Simulation summary

With DFT-HSE06, we obtain for the (101) surface plane of TaMoN [P4/nmm] (11.4 Å slab) (remark: doubtful: it includes the strain energy of another functional's geometry) a surface energy γ of 3.58 J/m².
Calculations on the (010) surface of Cs2Al2P2S [C2/m] (9.9 Å film) with PET-OMAD-S (machine-learned potential) yield a surface energy γ of 0.48 J/m².
Calculations on the (001) surface plane of Zr<sub>2</sub>AuC [Cmcm] (9.3 Å slab) with DFT-PBEsol yield a surface energy γ of 1.79 J/m².
Calculations on the (001) surface plane of ordered Ta<sub>0.5</sub>Nb<sub>0.5</sub>C [I4<sub>1</sub>/amd] (6.7 Å slab) with PET-OMAD-S (machine-learned potential) yield a surface energy γ of 1.59 J/m².
Calculations on the (101) surface of PtAl4Ge [P4/mmm] (6.9 Å film) with DFT (LDA) (remark: doubtful: it includes the strain energy of another functional's geometry) yield a surface energy γ of 1.02 J/m².
Calculations on the (11-20) surface plane of BaMgAgGa [R3m] (7.0 Å slab) with HSE03+SOC (remark: doubtful: it includes the strain energy of another functional's geometry) yield a surface energy γ of 0.63 J/m².
Calculations on the (100) surface plane of Ta<sub>8</sub>Ru [I4/mmm] (9.7 Å slab) with DFT-r2SCAN yield a surface energy γ of 3.09 J/m².
Calculations on the (110) surface plane of TiNbMo<sub>2</sub> [Fm-3m] (4.5 Å slab) with DFT-r2SCAN yield a surface energy γ of 2.54 J/m².
Calculations on the (110) surface plane of PbCO<sub>2</sub>Cl [C2/m] (12.4 Å slab) with DFT-r2SCAN yield a surface energy γ of 0.23 J/m².
Calculations on the (100) surface plane of Ag<sub>3</sub>Sn [Imm2] (6.3 Å slab) with DFT-HSE06 (remark: doubtful: it includes the strain energy of another functional's geometry) yield a surface energy γ of 0.62 J/m².
Calculations on the (10-10) surface plane of Mg<sub>2</sub>RuGa [P6<sub>3</sub>/mmc] (3.7 Å slab) with DFT-HSE06 (remark: doubtful: it includes the strain energy of another functional's geometry) yield a surface energy γ of 1.20 J/m².
Calculations on the (110) surface plane of La<sub>3</sub>Cu<sub>2</sub>Zn [P4/mmm] (5.1 Å slab) with rev-vdW-DF2 (remark: doubtful: it includes the strain energy of another functional's geometry) yield a surface energy γ of 0.95 J/m².
With DFT-HSE06, we obtain for the (11-20) surface plane of BaCaPt<sub>2</sub>Ga<sub>2</sub> [P-3m1] (6.6 Å slab) (remark: doubtful: it includes the strain energy of another functional's geometry) a surface energy γ of 0.86 J/m².
With DFT-HSE06, we obtain for the (010) surface plane of ordered GaP<sub>0.6</sub>As<sub>0.4</sub> [Cm] (3.9 Å slab) a surface energy γ of 0.59 J/m².
With PET-OMat-S+D3(BJ) (machine-learned potential), we obtain for the (101) surface plane of ordered Hf<sub>0.8</sub>Ti<sub>0.2</sub>Zn [P4/mmm] (9.5 Å slab) a surface energy γ of 2.28 J/m².
Calculations on the (110) surface plane of PdNi<sub>2</sub>Al<sub>3</sub> [P4/mmm] (8.2 Å slab) with HISS (remark: doubtful: it includes the strain energy of another functional's geometry) yield a surface energy γ of 1.68 J/m².
With DFT-r2SCAN, we obtain for the (010) surface plane of WPt<sub>2</sub>Ge<sub>3</sub> [Pmc2<sub>1</sub>] (9.3 Å slab) a surface energy γ of 2.19 J/m².
Calculations on the (100) surface plane of Mg<sub>2</sub>LaPd<sub>2</sub> [I4/mmm] (8.2 Å slab) with DFT-PBEsol yield a surface energy γ of 1.07 J/m².
With DFT-HSE06, we obtain for the (11-20) surface plane of LaRhGe [P6<sub>3</sub>/mmc] (8.5 Å slab) (remark: doubtful: it includes the strain energy of another functional's geometry) a surface energy γ of 1.18 J/m².
Calculations on the (100) surface plane of Na<sub>2</sub>CdSiSe<sub>4</sub> [I-42m] (11.2 Å slab) with PET-MAD-S 1.6 (machine-learned potential) yield a surface energy γ of 0.24 J/m².
With rMS-RPBEl, we obtain for the (110) surface plane of La<sub>2</sub>Fe<sub>2</sub>P<sub>2</sub>N [C2/m] (10.4 Å slab) (remark: doubtful: it includes the strain energy of another functional's geometry) a surface energy γ of 1.25 J/m².
With DFT-HSE06, we obtain for the (110) surface plane of Ta<sub>2</sub>Nb<sub>5</sub> [I4/mmm] (11.6 Å slab) (remark: doubtful: it includes the strain energy of another functional's geometry) a surface energy γ of 2.36 J/m².
Calculations on the (110) surface of TiNbVIr [F-43m] (8.7 Å film) with DFT-HSE06 (remark: doubtful: it includes the strain energy of another functional's geometry) yield a surface energy γ of 2.61 J/m².
With DFT-PBEsol, we obtain for the (11-20) surface plane of KPtO<sub>6</sub>I [P312] (7.8 Å slab) a surface energy γ of 1.04 J/m².